Calculated properties

Within hybrid DFT (HSE06), Bi₂TeS₂ (space group R3m) is found to have a calculated least direct gap of 1.15 eV and a calculated band gap with spin-orbit coupling of 0.31 eV.
Within hybrid DFT (HSE06), Ca₃PI₃ (space group I4₁32) is found to have a calculated least direct gap of 2.97 eV.